Crystal	System	Functional	Remark	¹⁷O quadrupole coupling C_Q (eQV_zz/h) [MHz]
amorphous In-Zn oxide (In:Zn = 5:1)	O atom (bonded to 3 In and 1 Zn; 3.66 Å from the defect) at an O vacancy with one H 2.8 Å away (charge -1; as H on metal; the missing O was bonded to 2 In and 1 Zn; the metals nearest to the vacant site are In at 1.8 Å, Zn at 1.9 Å, In at 2.5 Å, Zn at 2.7 Å and In at 3.6 Å)	HSE06 on r²SCAN geometries	such values missed their lab check; a learned potential made the glass; it may ionize in a larger cell; metals trap two of the electrons, and in HSE06 such forms are almost never as stable as charge +1	3.25
amorphous indium gallium oxide with an atomic In:Ga ratio of 2:1	O atom (bonded to 4 In; 3.37 Å from the defect) at an O vacancy holding two H (charge +2; as one H on metal and a hydroxyl; the missing O was bonded to 2 In and 2 Ga; nearest metals Ga at 1.9 Å, In at 2.2 Å, In at 2.3 Å, Ga at 3.3 Å and Ga at 3.5 Å)	LAK on r²SCAN geometries	such values missed their lab check; a learned potential made the glass; the sign means little, as η is near 1	1.52